Calculated properties

Compound & Space group & System & Method & Result \\
\hline
Ge2P2Te & - & sheet, two layers, turned 180°, P over a deeper P & PBE+D3(BJ) & workfunction 4.99 eV \\
MgCu2Si & P63/mmc & - & MACE-MPA-0 (machine-learned potential) & ΔHf -0.04 eV atom⁻¹ \\
Sr2Ca2As2O & No. 139 & m/n superlattice, m = 1, n = 1 & mBJ & hole eff. mass (directional harmonic avg.) 0.479 m_e \\
SnS2 & - & sheet & hybrid DFT (HSE06) & computed lowest direct bandgap 2.694 eV \\